Within PBEsol, a neutral Au_Ti center in TiPd4Au3 [No. 139] (32-atom simulation cell, with respect to the elemental phases) is found to have a defect formation energy of 1.84 eV.
Within rev-vdW-DF2, a neutral Zn vacancy (site 2 of 2) in SrPd2Zn [C2/m] (36-atom cell, from the pure elements) (remark: doubtful: it includes the strain energy of another functional's geometry) is found to have a defect formation energy of 1.57 eV.
Within SevenNet-l3i5 (machine-learned potential), a neutral Zr-on-Ta antisite in ZrTiTa2Si8 [Amm2] (36-atom cell, from the pure elements) is found to have a defect formation energy of -0.73 eV.
Within HSE06, a neutral Ir_Ni center (5-fold site) in La2Ni3IrGe4 [No. 99] (30-atom simulation cell, with respect to the elemental phases) (remark: doubtful: it includes the strain energy of another functional's geometry) is found to have a defect formation energy of -0.46 eV.
Within PBEsol, a neutral Mn_As center in CaMn2NAs [No. 63] (30-atom simulation cell, with respect to the elemental phases) (remark: doubtful) is found to have a defect formation energy of 2.75 eV.
Within r2SCAN, a neutral Va_Ac center in actinium(III) oxide [No. 164] (Ac-rich environment, 30 atoms per supercell) is found to have a defect formation energy of 12.97 eV.
A neutral Ta_Nb center in Ta2NbW3 [No. 65] (36-atom simulation cell, with respect to the elemental phases) was studied in LDA (remark: doubtful: it includes the strain energy of another functional's geometry), where its defect formation energy equals -0.11 eV.
Within r2SCAN+D3(BJ)-ATM, a neutral Pd vacancy in Rb2PdF3Br [Amm2] (28-atom cell, from the pure elements) is found to have a defect formation energy of 3.13 eV.
Within PBEsol, a neutral Va_Ta center (6-fold site) in MgTiTa2O8 [No. 5] (24-atom simulation cell, with respect to the elemental phases) is found to have a defect formation energy of 16.23 eV.
A neutral Va_Cl center in potassium hexachloromanganate(II) [No. 229] (44-atom simulation cell, with respect to the elemental phases) was studied in PBEsol, where its defect formation energy equals 4.02 eV.
Within PBEsol, a neutral He interstitial in YRhAl5 [P4/mmm] (56-atom cell, from the pure elements) is found to have a defect formation energy of 1.24 eV.
Within mBEEF, a neutral Se_S center (site 3 of 3) in ordered MgPbS1.5Se0.5 [No. 6] (32-atom simulation cell, with respect to the elemental phases) (remark: doubtful: it includes the strain energy of another functional's geometry) is found to have a defect formation energy of 0.32 eV.
A neutral Ti vacancy in TiSi3TaC5 [P3m1] (40-atom cell, from the pure elements) was studied in PBEsol, where its defect formation energy equals 5.95 eV.
Within HSE06+D3(BJ), a neutral Va_S center (site 2 of 3) in Mo3S3Se2Te [No. 1] (36-atom simulation cell, with respect to the elemental phases) (remark: doubtful: it includes the strain energy of another functional's geometry) is found to have a defect formation energy of 3.85 eV.
Within PBEsol, a neutral Hf interstitial in Hf5Ga2C3 [P-1] (30-atom cell, from the pure elements) is found to have a defect formation energy of 1.29 eV.
Within PBEsol, a neutral Al_Sc center (site 2 of 2) in Sc3InAl2N6 [No. 164] (48-atom simulation cell, with respect to the elemental phases) is found to have a defect formation energy of 1.88 eV.
A neutral O_i center in ordered Ag3Ga0.5Al0.5 [No. 123] (32-atom simulation cell, with respect to the elemental phases) was studied in r2SCAN (remark: doubtful), where its defect formation energy equals -1.60 eV.
Within PBEsol, a neutral Va_Cd center (site 1 of 2) in Cd2Hg2Zn3Te7 [No. 8] (42-atom simulation cell, with respect to the elemental phases) is found to have a defect formation energy of 1.95 eV.
A neutral Au_Mg center in Mg2Pd9Au [No. 123] (24-atom simulation cell, with respect to the elemental phases) was studied in MACE-MPA-0 (machine-learned potential), where its defect formation energy equals 1.61 eV.
A neutral Va_S center (site 3 of 4) in Mg2Pb5S4Se3 [No. 160] (42-atom simulation cell, with respect to the elemental phases) was studied in r2SCAN, where its defect formation energy equals 2.32 eV.
A neutral Va_Sn center in BaAu2AlSn [No. 129] (30-atom simulation cell, with respect to the elemental phases) was studied in PBEsol (remark: doubtful: it relaxed to a cell whose proportions differ from the given one's by over 8%), where its defect formation energy equals 1.07 eV.
A neutral O vacancy (site 1 of 2) in Sr2AlNbO6 [I4/m] (40-atom cell, from the pure elements) was studied in LDA (remark: doubtful: it includes the strain energy of another functional's geometry), where its defect formation energy equals 6.94 eV.
A neutral Pt vacancy in MgPt2Pd8 [P-1] (33-atom cell, from the pure elements) was studied in r2SCAN, where its defect formation energy equals 1.39 eV.
Within HSE06, a neutral Va_V center in TaVMoRu [No. 99] (32-atom simulation cell, with respect to the elemental phases) (remark: doubtful: it includes the strain energy of another functional's geometry) is found to have a defect formation energy of 4.16 eV.